Task: estimate the HSE result for Cu2ZrTeSeS (C2/m).
Answer: calculated band gap 0.73 eV

Q: What does r²SCAN give for Ba3LaIrO6 (R-3c)?
A: The bulk modulus is 104 GPa.

Task: estimate the r²SCAN result for V2Mn2Ga (I4mm).
Answer: interband ε2 (0.5 eV) 9.6, interband ε2 (0.75 eV) 15, interband ε2 (1 eV) 25, interband ε2 (1.25 eV) 24, interband ε2 (1.5 eV) 20 and interband ε2 (2 eV) 24

Task: estimate the r2SCAN+rVV10 result for PdSnS$_3$ (C2/m).
Answer: mean Bader charge (Pd) 0.37 e, mean Bader charge (Sn) 1.54 e and mean Bader charge (S) -0.64 e